Simulation summary

## monolayer MoS2, with one top S in 16 missing, etch step SF6(g) → F (on 3 Mo) + SF5 (near the surface, with no covalent bond to it), where the SF5 is held as an anion (SF6 breaking its S-F bond), 1.40 nm² cell
r2SCAN+rVV10 results
scissile F–S bond length in the transition structure: 1.98 Å
TS imaginary frequency (lower bound): 389 cm^-1